Calculated properties

compound, space group, system, method, remark, result, experiment
Li2InBS4, "Fmm2, No. 42", -, r2SCAN, -, volume 18.4 Å³/atom, -
Gd3HfO, P-4m2, -, PBEsol, -, volume 21.9 Å³/atom, -
Hf2NbMn3, "R-3m, No. 166", -, PBEsol, without LO-TO splitting, highest zone-center phonon frequency 340 cm-1, -
PbHg3STe3, "Pmm2, No. 25", -, r2SCAN, -, volume 35.6 Å³/atom, -
In4Ga2Te3Se3, "P3m1, No. 156", "(0001) in-plane biaxial strain of +2.4%, no out-of-plane cell relaxation", HSE06+D3, -, computed band gap 0.64 eV, -
Sc2NiVO6, "R3, No. 146", -, PBEsol+DMFT, -, largest lasting moment of a d shell in the paramagnet 1.847 μB; largest instantaneous moment of a d shell 1.898 μB, -
Pt5Li4, "I4/mmm, No. 139", -, LAK, doubtful: it includes the strain energy of another functional's geometry, formation energy -0.48 eV/atom, -
Co3AuSn2, "P-3m1, No. 164", NSP calculation, RPA@PBEsol, doubtful: it includes the strain energy of another functional's geometry, energy relative to the ferromagnetic start 42.09 meV per Co atom, -
MgLa2NiIn, P4/mmm, +4.5% shear strain between [110] and [001], r²SCAN-L, -, computed band gap 0.00 eV, -
Zn4O3S, "I-42m, No. 121", "+1.6% [110] uniaxial strain, lateral dimensions fixed", HSE06, -, mean electron effective mass 0.21 m_e, -
ordered Sn1.5Ge0.5C5, "R3m, No. 160", -, PET-MAD-S 1.6 (machine-learned potential), -, volume 11.2 Å³/atom, -
C8H14O4, "P1, No. 1", +1% (010) biaxial strain, r²SCAN+D3(BJ), -, "mean in-plane stress, positive in tension 0.146 GPa", -
MgCd2ZnTe4, "P-42m, No. 111", -, PBEsol, -, lowest optical phonon at the zone centre (negative if imaginary) 36.40 cm⁻¹, -
Ag2PtCu4Al3, "P3m1, No. 156", -, r²SCAN+rVV10, -, density of states within about 0.2 eV of the Fermi level 0.336 states/eV per atom, -
Sc3Co2Zn, "P4/mmm, No. 123", -, PBEsol+DMFT, -, largest lasting moment of a d shell in the paramagnet 0.229 μB; largest instantaneous moment of a d shell 1.429 μB; mass enhancement of the quasiparticles 1.352, -
SeO2, "Pmc21, No. 26", +2% (010) biaxial strain, HSE06+D3, -, onset of strong absorption (10 per μm) 5.585 eV; reflectance at 589 nm 9.640 %; refractive index at 589 nm 1.901; extinction coefficient at 589 nm 0.000; refractive index at 193 nm 2.380; extinction coefficient at 193 nm 0.870, unstrained SeO2 (P42/mbc): refractive index = 1.76 (at 589 nm)
VSi, "P213, No. 198", -, PET-OMat-S (machine-learned potential), -, volume 13.4 Å³/atom, -
Hg3SSe2, P3m1, +1% uniaxial strain along [0001], r2SCAN, -, mean transverse strain -0.324 %, -
NiSi, Pmmn, -, LAK, -, density of states within about 0.2 eV of the Fermi level 0.253 states/eV per atom; mean Fermi velocity 6.126 10⁵ m/s, -
HfRuCl6, P-31m, -, rev-vdW-DF2, without LO-TO splitting, highest zone-center phonon frequency 331 cm-1, -
In3AsSb2, Cm, +1.6% uniaxial strain along [010], SG4, -, density of states within about 0.2 eV of the Fermi level 0.404 states/eV per atom, -
HfSn2S5Se, "Cm, No. 8", -, vdW-DF-cx, -, computed band gap 0.49 eV, -
AlGa3TeSeS2, "P1, No. 1", "P1 ordering, 50% unlike pairs", HSE06+D3, -, density 4.199 g/cm³; mean distance to the nearest neighbour 2.407 Å; lattice constant a 7.489 Å; lattice constant b 7.492 Å; lattice constant c 8.523 Å, -
Pb4Sn2STe5, "P3m1, No. 156", -, LDA, -, volume 30.2 Å³/atom, -